First-principles data

Compound & Space group & Functional & k²_max (thickness-shear mode) [%] & Highest transverse thin-film piezoelectric coefficient e$_{31}$,f [C/m2] & Energy harvesting figure of merit in the optimum orientation [GPa] \\
\hline
Dy$_{3}$NiGaS$_{7}$ & P6$_{3}$ & r²SCAN and HSE06 & 3.2 & 0.47 & 1.7 \\
Hf$_{3}$SiO$_{8}$ & P$\bar{4}$3m & DFT (r2SCAN) & 14.8 & 2.11 & 25.4 \\
Sr3SnS4 & Pmm2 & r²SCAN+rVV10 and r²SCAN & 3.8 & 0.47 & 0.96 \\
PbBi2Nb2O9 & Cmc21 & DFT (r2SCAN) & 79.4 & 8.28 & 42.9 \\
SrCaTi2N4 & P4mm & DFT (r2SCAN) & 7.2 & 1.33 & 6.7 \\
Ag2CdSiTe3Se & Cm & r²SCAN+rVV10 and r²SCAN & 1.2 & 0.20 & 0.4 \\
strontium orthogermanate & Pna2$_{1}$ & DFT (r2SCAN) & 1.0 & 0.21 & 0.4 \\
Zn$_{3}$BeTe$_{4}$ & I$\bar{4}$2m & r²SCAN+rVV10 and r²SCAN & 0.2 & 0.08 & 0.08 \\
Cd4SeS3 & R3m & r²SCAN+rVV10 and r²SCAN & 4.7 & 0.35 & 1.5 \\
Ag$_{2}$NiGeS$_{4}$ & P1 & r²SCAN and PBEsol+U & 6.0 & 0.50 & 2.1 \\
BaSr2As4 & Fdd2 & r²SCAN+rVV10 and r²SCAN & 1.2 & 0.28 & 0.62 \\
BiCuPtS$_{3}$ & P2$_{1}$2$_{1}$2$_{1}$ & DFT (r2SCAN) & 0.1 & 0.19 & 0.15 \\
ordered AgIn$_{0.5}$Al$_{0.5}$Te$_{2}$ & I$\bar{4}$ & r²SCAN+rVV10 and r²SCAN & 0.9 & 0.14 & 0.2 \\
CuGaSnSe$_{4}$ & I$\bar{4}$ & r²SCAN+rVV10 and r²SCAN & 1.0 & 0.18 & 0.32 \\
Cu$_{2}$ZnSiSe$_{2}$S$_{2}$ & Fmm2 & DFT (r2SCAN) & 0.2 & 0.08 & 0.1 \\
Zr$_{2}$RuPtBi$_{2}$ & I$\bar{4}$2d & DFT (r2SCAN) & 3.7 & 0.95 & 3.7 \\
ordered Sr$_{0.5}$Ca$_{0.5}$SnO$_{3}$ & Pmc2$_{1}$ & DFT (r2SCAN) & 0.3 & 0.21 & 0.32 \\
Na$_{2}$Mn$_{2}$O$_{3}$ & P4$_{3}$2$_{1}$2 & r²SCAN+U and HSE06 & 0.0 & 0.01 & 0 \\
Ag2ZnGeS4 & Pmn21 & DFT (r2SCAN) & 3.8 & 0.38 & 1.9 \\
Ca$_{4}$Al$_{3}$CrSiBO$_{14}$ & P1 & r²SCAN+U and HSE06 & 8.0 & 0.70 & 5.3 \\
Zn3Al2Se6 & R3 & DFT (r2SCAN) & 0.3 & 0.10 & 0.13 \\
SrZnF$_{4}$ & Cmc2$_{1}$ & DFT (r2SCAN) & 17.9 & 1.07 & 9.3 \\
Fe$_{6}$OF$_{11}$ & Cm & r²SCAN+U and HSE06 & 0.6 & 0.20 & 0.55 \\
Zn$_{3}$InAlO$_{6}$ & R3m & DFT (r2SCAN) & 0.7 & 0.26 & 0.8 \\
Cd$_{2}$BeO$_{3}$ & Cmc2$_{1}$ & DFT (r2SCAN) & 25.4 & 2.21 & 33.0 \\
ordered Mg$_{0.5}$Zn$_{0.5}$S & Cm & DFT (r2SCAN) & 3.9 & 0.40 & 2.2 \\
tantala & Cm & DFT (r2SCAN) & 2.8 & 1.25 & 7.0 \\
Cu2Mg(PO4)2 & P1 & r²SCAN and HSE06 & 3.6 & 0.60 & 4.6 \\
Li3FeF6 & Pna21 & r²SCAN+U and HSE06 & 1.0 & 0.18 & 0.38 \\
Pb4Zr3TiO12 & Cm & DFT (r2SCAN) & 55.3 & 6.29 & 54.0 \\
CuGaTeSe & I212121 & r²SCAN+rVV10 and r²SCAN & 0.1 & 0.08 & 0.1 \\
AgInSiSe$_{4}$ & I$\bar{4}$ & r²SCAN+rVV10 and r²SCAN & 2.4 & 0.24 & 0.66 \\